Calculated properties

DFT-r2SCAN gives an O atom (bonded to 3 In; 3.56 Å from the defect) at an O vacancy with one H 2.1 Å away (charge -1; as H on metal; the missing O was bonded to 2 Ga and 1 Zn; the metals nearest to the vacant site are Ga at 1.6 Å, Zn at 1.9 Å, Ga at 1.9 Å, Ga at 2.7 Å and Zn at 3.4 Å) in In-Ga-Zn oxide (amorphous, 2:1:1 metal atomic ratio) (remark: not checked against measurements; a learned potential made the glass; it may ionize in a larger cell; metals trap two of the electrons, and in HSE06 such forms are almost never as stable as charge +1; without the cell's charged background, about 0.2 eV higher per unit of positive charge; with the core hole its sign may differ) an O 1s XPS binding energy shift (initial-state approximation) referenced to the mean of all O sites in the defect-free film of 0.40 eV and an initial-state O 1s core-level binding energy shift relative to the same atom in the defect-free structure of 0.03 eV.